DFT results

Zr2ON2 (C2/m, No. 12), Si_N center / r2SCAN, against HSE06's band edges / defect's donor level, below the conduction-band bottom 0.50 eV / defect's acceptor level, above the valence-band top 2.41 eV / defect's deepest level, from the nearer band edge 0.50 eV
Lu2Ir2Al (Immm, No. 71) / r2SCAN / formation energy -1.05 eV per atom
β-Ga2O3 (C2/m, No. 12) / an optimally tuned hybrid with spin-orbit coupling / computed band gap 5.12 eV; vs lab value: band gap = 4.8 eV (approximate)
Ce2AsSe (P4/mmm), (001) surface / r2SCAN+rVV10 / surface energy 0.87 J/m²